| Compound | Space group | Method | Remark | Elastic stiffness coefficient c44 [GPa] | Poisson's ratio from the Hill-averaged bulk and shear moduli |
|---|---|---|---|---|---|
| rhombohedral ZnSnS3 | R-3 | SevenNet-0 (machine-learned potential) | doubtful: it relaxed to a cell whose proportions differ from the given one's by over 8% | 1.30 | 0.302 |
| rhombohedral ZnSnSe3 | R-3 | SevenNet-0 (machine-learned potential) | - | 1.87 | 0.300 |